Simulation summary

| Crystal | Symmetry | System | Theory | Remark | Result |
|---|---|---|---|---|---|
| CaScS2 | R-3m | Mg substituting for Ca, 1 in 7 | rev-vdW-DF2 | - | density of states within about 0.4 eV of the Fermi level 0.440 states/eV per atom |
| Al7InN8 | Cm | V_Al^0 (site 3 of 5), supercell size: 32 atoms, reference: pure elements | r2SCAN+rVV10 | doubtful: it includes the strain energy of another functional's geometry | defect formation energy 9.15 eV |
| Br5Fr2NbSe | I4mm | (100)-oriented surface, 7.6 Å thick layer | DFT-HSE06 | - | surface energy 0.07 J/m² |
| CrTi2ZrN4 | R3m | (11-20) surface, 4.6 Å film | DFT-PBEsol | - | work function 3.41 eV |
| RhPt2Ni2Al5 | P4/mmm | (110) surface, 4.2 Å film | PBEsol+DMFT | - | largest lasting moment of a d shell in the paramagnet 0.102 μB; largest instantaneous moment of a d shell 1.121 μB; mass enhancement of the quasiparticles 1.173 |
| germanium phosphide | - | 2D sheet | r2SCAN+D3(BJ)-ATM | - | electron affinity 4.30 eV |
| I5Na4Rb | C2/m | (010)-oriented surface, 6.9 Å thick layer | HSE03 | - | ionization potential 5.80 eV |
| Ba3LaTe4 | Cmmm | K substituting for Ba (site 1 of 2), 1 in 12 | DFT-HSE06 | - | density of states within about 0.4 eV of the Fermi level 0.265 states/eV per atom |
| AtBr2Cl | Cmc21 | - | optB88-vdW | - | volume 33.6 Å³ per atom |
| Hg3Te7Zn4 | P1 | Ga_Zn (site 2 of 4), 1 out of 8 | DFT-r2SCAN | doubtful | substitution energy 1.02 eV |
| Y2Pt2Bi | P4/mbm | (100) surface, 15.8 Å film | BEEF-vdW | - | calculated band gap 0.00 eV |
| AlCuFe | P4/nmm | (100)-oriented surface, 5.8 Å thick layer | DFT-r2SCAN | - | work function 3.85 eV |
| CdKSnTe4Tl | I222 | (001)-oriented surface, 12.7 Å thick layer | DFT-HSE06 | - | calculated band gap 1.90 eV |
| Hf2S8SnTi | P3m1 | H_i^0, cell size N_atoms = 36 | AK13 | - | calculated widest gap near the Fermi level 0.859 eV; calculated gap between filled and empty levels 0.000 eV |
| AlCr2Fe | F-43m | (110)-oriented surface, 6.0 Å thick layer | DFT-PBEsol | doubtful | mean distance to the nearest neighbour 2.388 Å; distance between the film's outermost nuclei 4.705 Å; shortest distance between two atoms 2.321 Å |
| LuO6ScY2 | P-6m2 | V_Y^0, cell size N_atoms = 30 | DD-RSH-CAM | - | calculated widest gap near the Fermi level 2.795 eV; net spin moment of the cell 3 μB; largest spin moment on one atom 0.710 μB |
| AgCu5RhTa | P4/mmm | - | DFT-r2SCAN | doubtful: the cells may differ in a second way, such as a distortion that only some of them made, so their differences needn't come from the stated change | volume 13.5 Å³ per atom |
| MgPd4Ti2Zn | R-3m | V_Zn^0, supercell size: 32 atoms, reference: pure elements | DFT-PBEsol | - | defect formation energy 2.05 eV |
| Cd2CuO8P2 | P-1 | (001)-oriented surface, 13.0 Å thick layer | TM | - | ionization potential 6.40 eV |
| orthorhombic silver aluminum oxide | - | Co_Ag, 1 out of 8 | MS1 | doubtful: it includes the strain energy of another functional's geometry | substitution energy -0.23 eV |
| Ca3Ge2In3Pd | P-62m | (10-10)-oriented surface, 18.9 Å thick layer | GAM | doubtful: it includes the strain energy of another functional's geometry | surface energy 0.65 J/m² |
| orthorhombic perovskite zinc metagermanate | - | Bi_Ge, 1 out of 8 | DFT-r2SCAN | - | largest spin moment on one atom 0.146 μB |
| FeHZr | Pmma | - | DFT-r2SCAN | doubtful: the cells may be in different spin or electronic states, so their differences needn't come from the stated change | volume 11.7 Å³ per atom |
| NTiW | I41md | P_N, 1 out of 10 | DFT-r2SCAN | - | lattice constant a 4.298 Å; lattice constant c 7.993 Å; mean distance from the doped site to its 6 nearest neighbours 2.303 Å; change in volume per atom 3.409 % |
| C3Nb3TaV2 | P3m1 | Vac_Ta^0, supercell size: 36 atoms, reference: pure elements | MACE-MPA-0 (machine-learned potential) | - | defect formation energy 4.37 eV |
| LaY2ScO6 | Cm | (010) surface, 7.4 Å film | DFT-HSE06 | - | electron affinity 1.16 eV |
| Ag3Al3Co2 | Cm | (010)-oriented surface, 7.2 Å thick layer | DFT-HSE06 | - | calculated band gap 0.00 eV |
| Ba2In5Ga3 | C222 | Cd substituting for In (site 2 of 4), 1 in 15 | DFT-PBEsol | - | substitution energy -0.02 eV |
| CrIrTiZn | F-43m | (110)-oriented surface, 6.4 Å thick layer | DFT-PBEsol | - | work function 4.61 eV |
| Rh2SnY | P63/mmc | - | DFT-PBEsol | - | energy of formation -0.74 eV per atom |
| BaBi2Mn2 | I4/mmm | (101)-oriented surface, 12.9 Å thick layer | DFT-HSE06 | not the ground state | net moment 1.74 μB per atom |
| Co5Ge4Pt3 | Pm | - | DFT-r2SCAN | - | density 12.27 g/cm³; mean distance to the nearest neighbour 2.447 Å; lattice constant a 5.133 Å; lattice constant b 3.900 Å; lattice constant c 7.911 Å; β of the conventional cell 90.36 ° |